Crystal & Space group & Functional & Result \\
\hline
Nb$_6$SnCs$_2$Cl$_{18}$ & R$\bar{3}$ & r2SCAN+rVV10 & electron occupation of the 5p subshell per cesium atom 6.0; DOS-weighted average of E − E$_{VBM}$ over occupied Cs 5p states -8.34 eV; electron occupation of the 5s subshell per tin atom 1.9; DOS-weighted average of E − E$_{VBM}$ over occupied Sn 5s states -5.35 eV; electron occupation of the 5p subshell per tin atom 1.3; electron occupation of the 4d subshell per niobium atom 3.8 \\
Tl$_4$As & P4/nbm & r2SCAN+rVV10 & Tl-6s N(E$_F$) per eV per Tl atom 0.067; Tl-6p N(E$_F$) per eV per Tl atom 0.28; As-4s N(E$_F$) per eV per As atom 0.043; As-4p N(E$_F$) per eV per As atom 0.28 \\
PdFe$_2$Sc$_8$ & C2/m & DFT (r2SCAN) & ρλ product along the least favorable axis 46.7 ×10⁻¹⁶ Ω m² \\
Al$_5$FeZr & P4/mmm & DFT (r2SCAN) & rigidity modulus 82.4 GPa; Young modulus 197 GPa; ν 0.20; D$_{calc}$ 4.13 g/cm3; inverse volume compressibility 109 GPa; universal elastic anisotropy (A$_U$) 0.03 \\
InIr$_2$La$_2$ & C2/c & DFT (r2SCAN) & colour parameter L* 75; a* (CIELAB colour) 1; CIE 1976 b* coordinate 1; C* (CIELAB color) 2 \\
AlFeV & I4mm & DFT (r2SCAN) & imaginary part of the dielectric constant due to interband transitions at 3 eV 19; imaginary part of the dielectric constant due to interband transitions at 5 eV 7.3 \\
Pt$_6$RhRu$_2$ & C2/m & DFT (r2SCAN) & elastic tensor component C$_{44}$ 78.6 GPa; elastic tensor component C$_{55}$ 95.2 GPa; elastic tensor component C$_{66}$ 116 GPa; elastic tensor component C$_{15}$ -20.5 GPa; elastic tensor component C$_{25}$ 27.9 GPa; elastic tensor component C$_{35}$ -10.0 GPa \\
SnNbRu$_2$ & I4/mmm & DFT (r2SCAN) & imaginary part of the dielectric constant due to interband transitions at 3 eV 37; imaginary part of the dielectric constant due to interband transitions at 5 eV 13 \\
CuIrBa$_2$ & Amm2 & DFT (r2SCAN) & formation enthalpy -0.13 eV atom⁻¹ \\
Ca$_2$BN & C2/m & r2SCAN+rVV10 & reflectance at 450 nm 32 %; reflectance at 550 nm 41 %; reflectance at 633 nm 45 %; reflectance at 650 nm 45 % \\
BaTe$_6$ & P2$_1$/m & r2SCAN+rVV10 & formation enthalpy -0.51 eV atom⁻¹ \\
Al$_{11}$PtCa & C2/m & DFT (r2SCAN) & reflectance at 450 nm 77 %; reflectance at 550 nm 77 %; reflectance at 633 nm 78 %; reflectance at 650 nm 78 % \\
Bi$_2$SrS$_4$ & Pnma & r2SCAN+rVV10 & average Sr Bader charge 1.55 e; average Bi Bader charge 1.40 e; average S Bader charge -1.09 e \\
BiGa2OF7 & Imm2 & r2SCAN shifted to the HSE06 gap+SOC & refractive index at 589 nm for light polarized along a 1.63; refractive index along the b axis at 589 nm 1.64; refractive index along the c axis at 589 nm 1.67 \\
Pt$_6$IrFe & I4/mmm & DFT (r2SCAN) & theoretical band-gap energy 0.00 eV \\
TaMn$_2$Ge & I4/mmm & DFT (r2SCAN) & density of states at the Fermi level with spin-orbit coupling 0.63 per eV per atom \\